| crystal | space group | theory | remark | ScTaO$_{4}$–ScNbO$_{4}$ mixing energy (Cmmm endmembers as reference) [meV per atom] |
|---|---|---|---|---|
| Sc$_{2}$TaNbO$_{8}$ | Immm | PBEsol | doubtful: the cell and its end members may not have kept one structure | 0.153 |